compound	symmetry	functional	result
CuCoIrO6	P31c, no. 159	r2SCAN+U	heat of formation -0.8 eV per atom
Sc5MgPd4	P4/mmm	DFT (r2SCAN)	elastic stiffness C11 144 GPa; elastic stiffness C12 72.7 GPa; elastic stiffness C13 70.4 GPa; elastic stiffness C33 96.5 GPa; elastic stiffness C44 45.2 GPa; elastic stiffness C66 38.2 GPa
La8PtAg2	C2/m, no. 12	DFT (r2SCAN)	imaginary part of the interband dielectric function at 3 eV 7.8; imaginary part of the interband dielectric function at 5 eV 5.1
ScIrGaAl4	P4/mmm, no. 123	DFT (r2SCAN)	450 nm reflectance 51 %; 550 nm reflectance 50 %; 633 nm reflectance 50 %; 650 nm reflectance 49 %